Formula, Case, Theory, Remark, ²⁷Al Fermi contact coupling A_iso [MHz], ²⁷Al dipolar hyperfine coupling b (A∥ = a_iso + 2b) [MHz]
Al1 N1, "Li_Al-Ti_Al associate, charge +1, spin 1, about C1 symmetry, nucleus: Al with 4 N at 1.86 to 1.89 Å, 1.89 Å from the atom with the most spin", r2SCAN on HSE06 geometries, the ground state is unsure; the isotropic part lacks core polarization, -13.3, 0.36
α-Al2O3, "Sc_Al defect, charge -1, spin 1/2, about C1 symmetry, nucleus: Al with 6 O at 1.84 to 2.00 Å, 2.85 Å from the atom with the most spin", HSE06, the isotropic part lacks core polarization, 6.95, 0.59